Within r2SCAN+rVV10, C10H14N2O2S (P-1) is found to have a formation energy per atom of -0.16 eV/atom. Within r2SCAN+U, Ca4ZnCoSi4O14 (P-4) is found to have an elastic tensor component C16 of 0.6 GPa. Within DFT (r2SCAN), ScHf2Zr3N6 (C2/m) is found to have a Fermi-level density of states of 0.27 per eV per atom. Zr6RhTe2 (P-62m) was studied in DFT (r2SCAN), where its calculated VBM–CBM gap equals 0.00 eV.